Calculated properties

compound	space group	case	functional	remark	result
amorphous Si$_{3}$N$_{4}$, surface groups: 4.3 NH$_{2}$/nm² + 4.3 NH/nm²	-	H2 adsorbed on a full inhibitor layer of hexafluoroacetylacetone (enol) (bound by Hhfac + NH2* → C5HO2F6* + NH3; 1.7 per nm²), surface cell area 1.16 nm²	transition-state theory on optB88-vdW//r²SCAN+rVV10	r2SCAN+rVV10 missed its lab check on layers' densities and losses; one patch of a glass that a learned potential made; the slab has a lower form	log10 of the molecular desorption rate constant in s⁻¹ at 150 °C 12.0; log10 of the molecular desorption rate constant in s⁻¹ at 250 °C 12.0; log10 of the molecular desorption rate constant in s⁻¹ at 350 °C 12.0; log10 of the molecular desorption rate constant in s⁻¹ at 450 °C 12.0
4H-silicon carbide	-	Mg-vacancy pair ($\mathrm{Mg_{Si}}$–$\mathrm{v_{C}}$), at the h site of Si and the k site of C, spin moment 1 μB in charge state +1 and 0 μB in charge state 0	DD-r²SCAN	such barriers missed their lab check, and real ones can be far lower	hole capture barrier from Marcus theory (initial charge state 0) 0.01 eV
substrate-free (010) film of beta-Ga$_{2}$O$_{3}$ (C2/m) made up of 10 cationic layers	-	indexing cell 12.2 Å × 3.0 Å × 5.8 Å, NH$_{3}$ uptake of 2 per 69 Å² per side	r²SCAN on r²SCAN+rVV10 geometries	not checked against measurements	surface energy (mean of both faces, relative to the crystal and free NH3 at 0 K) 0.73 J m-2; energy relative to the bulk β (C2/m) phase and free NH3 at 0 K 158.6 meV per cation; integral adsorption energy per NH$_{3}$, starting from the uncovered film (negative for exothermic uptake) -1.710 eV
dinickel silicide	Pnma	H hopping between interstitial positions, over-barrier hopping only, along [010], where transport is fastest, 1 bar H$_{2}$ atmosphere, treated as an ideal dilute solution without compound formation	r²SCAN+rVV10 + harmonic transition-state theory on rescaled r²SCAN geometries and vibrations	not checked against measurements; reaching this path from the most stable site may cost more	log10 P (permeability in atoms/m/s, T = 100 °C) 0.2; log10 P (permeability in atoms/m/s, T = 400 °C) 8.8; log10 P (permeability in atoms/m/s, T = 800 °C) 12.8
AlEt3 adsorbed on Si0.5Ge0.5(100), with OH on each dimer's Si and H on its Ge, on alternate sides of the row	-	non-dissociative adsorption, θ = 0.82 nm⁻²	RPBE-D3//r²SCAN+rVV10	not checked against measurements; one random arrangement of the alloy; counts from the monomer, though the vapour can be largely dimers; at best metastable, as a reacted form is lower in r2SCAN+rVV10	binding energy to the surface (negative if bound) -1.28 eV
polar Pca2₁ HfO$_{2}$ with cation-site fractions of 12.5% Gd and 12.5% Ta	-	fully relaxed at zero stress, one Hf$_{24}$Gd$_{4}$Ta$_{4}$O$_{64}$ special quasirandom structure, uniform switching path that exchanges the polar and spacer layers	HSE06 on r²SCAN+rVV10 geometries	another path to the same state is lower; 4f levels left out	calculated E$_{g}$ (at the transition state) 5.76 eV
SiMe3(NMe2) adsorbed on a free monolayer of MoS2, with one top S in 16 missing	-	non-dissociative adsorption, θ = 0.72 nm⁻²	RPBE-D3//r²SCAN+rVV10	not checked against measurements	binding energy to the surface (negative if bound) -0.67 eV
reaction Ru(CH2CHCHCH2)(CO)3(g) + 4 (CH3)2NNH2(g) → Ru(s) + 4 CH3NCH2(g) + 4 HCN(g) + 3 CO(g) + 7 H2(g)	-	-	ωB97M-V with measured sublimation enthalpies	this method missed its lab check	Δ$_{r}$H(298 K) 6.32 eV